Calculated properties

Q: What does TASK give for Ge2SnS2Te in #156?
A: The directional harmonic mean hole mass ⟨1/m_h*⟩⁻¹ is 0.663 m0.

Q: What does DFT (LDA) give for ZnAl2SnN4 in #6 (biaxially strained by -1% in the (001) plane)?
A: The volume per atom is 11.5 Å^3/atom.

Q: What does DFT-PBEsol give for RuCoAg2Al6 in #156 (using the RuCoCu2Al6 cell parameters)?
A: The compression modulus is 183 GPa.

Q: What does DFT-HSE06 give for Zr4Si2CN in #164?
A: The c33 is 315.6 GPa, the c44 is 136.4 GPa, the Voigt-Reuss-Hill Poisson ratio ν_VRH is 0.244, the longitudinal acoustic velocity (polycrystalline average) is 7.272 km/s, the polycrystalline shear wave velocity is 4.231 km/s and the θ_D from elastic constants is 559.1 K.

Q: What does DFT-PBEsol give for ZrRuCoAl in F-43m?
A: The lowest zone-center optical phonon frequency (negative if imaginary) is 216.9 cm⁻¹.

Q: What does DFT-PBEsol give for Na2CoF2Cl2 in #12 (collinear uudd ordering)?
A: The net magnetic moment μ is 0.00 Bohr magnetons per atom.

Task: estimate the PET-OMat-S (machine-learned potential) result for Ag2CuInS4 in #5.
Answer: volume per atom 22.5 Å^3/atom

Q: What does DFT-PBEsol give for InGaMgO4 in #160?
A: The conduction-band effective mass is 0.24 m0.

Q: What does WC give for Ti2CN in #12?
A: The DOS within ~0.2 eV of E_F is 0.327 states/eV per atom.

Task: estimate the mBEEF result for InAsF6 in R-3.
Answer: formation energy from the elements -2.26 eV atom⁻¹

Task: estimate the PBEsol+D3(BJ) result for carbon ditelluride in #60 (biaxially strained by +2.4% in the (001) plane) (remark: doubtful: it relaxed to a cell whose proportions differ from the given one's by over 8%).
Answer: average in-plane stress (tensile positive) 0.586 GPa

Task: estimate the MACE-MPA-0 (machine-learned potential) result for RuCo2NiIrAl5 in #38 (remark: without LO-TO splitting).
Answer: maximum zone-center phonon frequency (no LO-TO splitting) 367 cm⁻¹